[harmonic transition-state theory on RPBE//rev-vdW-DF2] H-abstraction step of adsorbed Mo((CH3)3CN)2(N(CH3)2)2 on Mo(321) at an Si areal density of 5.4 nm⁻², yielding Mo((CH3)3CN)2(CH3NCH2)(N(CH3)2)* and H*, 1.67 nm² cell (remark: may be too fast, as any rise to the separated fragments isn't counted): log10 of the reactive sticking coefficient at 300 °C = -26.5
[harmonic transition-state theory on optB88-vdW//rev-vdW-DF2] HCOOH(ads) → COOH(ads) + H(ads) on Ru(0001) at a CH3 precoverage of 5.9 nm⁻², 1.02 nm² cell (remark: the same calculation in rev-vdW-DF2 missed its lab check on clean surfaces' barriers; any barrier to entering the layer is left out): base-10 logarithm of the reaction probability per incident gas molecule at 300 °C, if not blocked by the layer = -0.6